We ran r²SCAN on an O atom (bonded to 2 In, 1 Ga and 1 Zn; 2.88 Å from the defect) at an O vacancy holding one H (charge -1; as H on metal; the missing O was bonded to 2 In and 2 Zn; nearest metals Zn at 1.8 Å, Zn at 1.9 Å, In at 2.4 Å, In at 3.1 Å and Zn at 3.5 Å) in amorphous 2:1:3 indium-gallium-zinc oxide (remark: such values missed their lab check; a learned potential made the glass; the structure isn't a minimum in HSE06; it may ionize in a larger cell; metals trap two of the electrons, and in HSE06 such forms are almost never as stable as charge +1) and found that its nuclear quadrupole coupling constant C_Q of ¹⁷O is 2.21 MHz and its EFG asymmetry parameter η is 0.39.
When an O atom (bonded to 3 Ga at 1.86 to 1.95 Å) in amorphous Ga-Zn oxide (Ga:Zn = 5:1) (defect-free, quenched sample 7) is calculated with LAK on r2SCAN geometries (remark: such values missed their lab check; a learned potential made the glass), the nuclear quadrupole coupling constant C_Q of ¹⁷O is 5.97 MHz.
We ran r²SCAN on an O atom (bonded to 3 In and 1 Ga; 3.37 Å from the defect) at an O vacancy (charge +2; the missing O was bonded to 3 In; nearest metals In at 2.2 Å, In at 2.3 Å, In at 2.5 Å, In at 3.4 Å and In at 3.4 Å) in amorphous In-Ga oxide (In:Ga = 2:1) (remark: such values missed their lab check; a learned potential made the glass) and found that its nuclear quadrupole coupling constant C_Q of ¹⁷O is -3.61 MHz and its EFG asymmetry parameter η is 0.19.
We ran HSE06 on r2SCAN geometries on an O atom (bonded to 3 Ga; 3.35 Å from the defect) at interstitial H (charge +1; as a hydroxyl; nearest metals Ga at 2.5 Å, Ga at 2.6 Å, Ga at 2.8 Å, Ga at 2.9 Å and In at 3.1 Å) in amorphous In-Ga oxide (In:Ga = 1:2) (remark: such values missed their lab check; a learned potential made the glass; includes a lasting rearrangement of the glass) and found that its nuclear quadrupole coupling constant C_Q of ¹⁷O is 5.79 MHz.
We ran r²SCAN on an O atom (bonded to 1 Ga and 2 Zn; 2.92 Å from the defect) at an O vacancy holding two H (charge 0; as two H on metals; the missing O was bonded to 1 Ga and 3 Zn; nearest metals Zn at 2.0 Å, Ga at 2.2 Å, Zn at 2.3 Å, Zn at 2.3 Å and Ga at 3.3 Å) in Ga-Zn-O in the amorphous phase (Ga:Zn at. ratio 1:2) (remark: such values missed their lab check; a learned potential made the glass) and found that its nuclear quadrupole coupling constant C_Q of ¹⁷O is 4.38 MHz and its EFG asymmetry parameter η is 0.57.
We ran LAK on r2SCAN geometries on an O atom (bonded to 2 Ga and 1 Zn; 3.31 Å from the defect) at an O vacancy holding two H (charge +2; as one H on metal and a hydroxyl; the missing O was bonded to 3 Ga; nearest metals Ga at 1.5 Å, Zn at 2.9 Å, Ga at 3.0 Å, Ga at 3.0 Å and Ga at 3.0 Å) in amorphous 1:4:1 indium-gallium-zinc oxide (remark: such values missed their lab check; a learned potential made the glass; includes a lasting rearrangement of the glass) and found that its nuclear quadrupole coupling constant C_Q of ¹⁷O is 5.08 MHz.
When an O atom (bonded to 3 In and 1 Zn; 2.84 Å from the defect) at an O vacancy (charge +2; the missing O was bonded to 2 In and 2 Zn; nearest metals Zn at 2.1 Å, In at 2.2 Å, In at 2.3 Å, Zn at 2.5 Å and Ga at 2.7 Å) in amorphous InGaZnO₄ cooled from the melt at 3 K/ps is calculated with LAK on r2SCAN geometries (remark: such values missed their lab check; a learned potential made the glass; includes a lasting rearrangement of the glass), the nuclear quadrupole coupling constant C_Q of ¹⁷O is 1.40 MHz.
We ran r²SCAN on an O atom (bonded to 3 Ga; 2.99 Å from the defect) at an O vacancy holding one H (charge -1; as H on metal; the missing O was bonded to 2 In and 1 Ga; nearest metals Ga at 1.7 Å, In at 1.8 Å, In at 2.2 Å, Ga at 3.1 Å and Ga at 3.4 Å) in amorphous 3:2:1 indium-gallium-zinc oxide (remark: such values missed their lab check; a learned potential made the glass; it may ionize in a larger cell; metals trap two of the electrons, and in HSE06 such forms are almost never as stable as charge +1) and found that its nuclear quadrupole coupling constant C_Q of ¹⁷O is 4.97 MHz and its EFG asymmetry parameter η is 0.14.